Calculated properties

Within DFT-HSE06, an arsenic-on-indium antisite defect (As_In) in luzonite-type In0.75Ga0.25As (P-43m) (remark: further charges may be stable) is found to have a (2+/1+) CTL above the VBM of 0.44 eV and a (2+/1+) CTL below the CBM of 0.14 eV.
The 197Au Mössbauer spectrum of AuPd3Sr2Ge4 (P-4m2) was studied in DFT-r2SCAN, where its quadrupole splitting ΔEQ of Au equals 0.77 mm/s, its gold electric field gradient (Vzz) equals 7.27 ×10²¹ V/m² and its EFG asymmetry (Au) equals 0.00.
AlNi8 (I4/mmm) was studied in DFT-r2SCAN, where its width of the hyperbolic region equals 0.00 eV.
Hole carriers in sanbornite (BaSi2O5) was studied in r2SCAN + spin-orbit coupling (remark: The holes are so heavy that they may hop rather than move in bands, which the calculation assumes), where its maximum power factor per unit relaxation time (PF/τ) at 300 K equals 7.0 ×10¹⁰ W/(m K² s).
Within HSE06 + spin-orbit coupling, hole carriers in LaLiGe2 (Pnma) is found to have a Seebeck coefficient (1e+18 cm⁻³ doping, 300 K) of 4 μV/K, a Seebeck coefficient (1e+19 cm⁻³ doping, 300 K) of 4 μV/K and a Seebeck coefficient (1e+21 cm⁻³ doping, 300 K) of 6 μV/K.
Within GW (G₀W₀@r2SCAN), MgCu2O4 (Pbcm) is found to have a calculated E_gap of 1.51 eV.
Co4Zr4Y5 (I4/m) was studied in r2SCAN + spin-orbit coupling, where its magnetic anisotropy energy density equals 0.020 MJ/m³ and its magnetic anisotropy energy (MAE) equals 0.0092 meV per magnetic atom.
The 197Au Mössbauer spectrum of Au2Pt7Y3 (R-3m) was studied in DFT-r2SCAN, where its quadrupole splitting ΔEQ of Au equals -2.57 mm/s, its gold electric field gradient (Vzz) equals -24.2 ×10²¹ V/m² and its EFG asymmetry (Au) equals 0.00.
AuCaSrBa2 (P4/mmm) was studied in DFT-r2SCAN, where its gold electric field gradient (Vzz) equals -13.1 ×10²¹ V/m², its EFG asymmetry (Au) equals 0.00, its magnitude of CQ(Au) equals 174 MHz and its highest nuclear quadrupole resonance frequency of gold equals 86.8 MHz.
Within DFT-HSE06, Rh2LaO5 (Pnma) is found to have a calculated E_gap of 0.56 eV.
K2MoO2S2 (C2/c) was studied in r2SCAN+rVV10 and r2SCAN, where its conduction-band polaron mass equals 5.4 m_0.
Within r2SCAN + spin-orbit coupling, Ti2MnSr3O9 (P-3m1) is found to have an orbital moment of Mn for a-axis magnetisation of -0.014 μ_B and an orbital contribution to the Mn magnetic moment with spins oriented along [0.03 0.06 1] of -0.015 μ_B.
Within r2SCAN + spin-orbit coupling, electrons as charge carriers in rhombohedral Bi2Se3 (remark: The undoped crystal's own electrons and holes change the coefficient by 10 μV/K or more up to 10¹⁸ per cm³ at 300 K, up to 10¹⁹ at 600 K and up to 10¹⁹ at 900 K, and the second set's often at heavier doping and lower temperature too. Those values hang on the gap, and on giving electrons and holes the same relaxation time. r2SCAN usually makes a gap too narrow. HSE06 gives these bands a gap of 0.09 eV) is found to have a Seebeck coefficient (1e+18 cm⁻³ doping, 900 K) of -22 μV/K and a Seebeck coefficient (1e+19 cm⁻³ doping, 900 K) of -65 μV/K.
Within DFT-r2SCAN, CaBi2TiO6 (R3) is found to have a Ca c-axis RMS displacement at 298 K of 0.089 angstrom, a u_rms of Ca perpendicular to c at 298 K of 0.094 angstrom, a Bi c-axis RMS displacement at 298 K of 0.090 angstrom, a u_rms of Bi perpendicular to c at 298 K of 0.102 angstrom, a Ti c-axis RMS displacement at 298 K of 0.086 angstrom and a u_rms of Ti perpendicular to c at 298 K of 0.078 angstrom.
Within DFT-r2SCAN, GaPd2Ca (R-3m) is found to have a daylight transmittance of a 10 nm film of 42 %.
P63/mmc AuSn(0001) on F-43m CdSe(111)A was studied in r2SCAN+rVV10, where its interfacial dipole equals -1.11 eV.
Within DFT-r2SCAN, Pt4Ni4Mn (I4/mmm) is found to have a platinum electric field gradient (Vzz) of -2.46 ×10²¹ V/m² and an EFG asymmetry (Pt) of 0.03.
VSe2F5 (P-1) was studied in r2SCAN+U+rVV10 shifted to the HSE06 gap, where its index of refraction n for 589 nm light equals 1.47.
Rb2IrF6 (P-3m1) was studied in DFT-r2SCAN, where its magnitude of CQ(Ir) equals 869 MHz and its highest nuclear quadrupole resonance frequency of iridium equals 435 MHz.
Co2Ni8Zn (C2/m) was studied in r2SCAN + spin-orbit coupling, where its magnetic anisotropy energy density equals 0.085 MJ/m³, its magnetic anisotropy energy (MAE) equals 0.0063 meV per magnetic atom, its anisotropy field Ba equals 0.25 T, its dimensionless magnetic hardness (κ) equals 0.38 and its upper bound on (BH)_max equals 122 kJ/m³.
Within DFT-r2SCAN, IrY3Se2 (Fddd) is found to have an iridium electric field gradient (Vzz) of -5.01 ×10²¹ V/m², an EFG asymmetry (Ir) of 0.15, a magnitude of CQ(Ir) of 98.8 MHz and a highest nuclear quadrupole resonance frequency of iridium of 49.6 MHz.
Within DFT-r2SCAN, PdCo8 (I4/mmm) is found to have an a* (CIELAB colour) of 0.00, a b* (CIELAB color) of 2 and a chroma (C*ab) of 2.
AgTeO4 (P2/m) was studied in r2SCAN+rVV10 shifted to the HSE06 gap, where its index of refraction n for 589 nm light equals 1.67.
IrLaBa2O6 (Fm-3m) was studied in DFT-r2SCAN, where its spin wave stiffness parameter Dsw equals 438 meV Å² and its exchange stiffness coefficient equals 2.2 pJ/m.